Calculated properties

Calculations on the gallium aluminum indium oxide Ga4Al3InO12 in R3 with DFT-LDA (remark: doubtful: it includes the strain energy of another functional's geometry) yield an excess enthalpy over a mechanical mixture of R-3 GaAlO3 and R-3 GaInO3 of 30.64 meV/atom.